DFT results

When Cs2KInBr4 (space group I4/mmm, No. 139) is calculated with HSE06, the volume is 44.0 Å³/atom.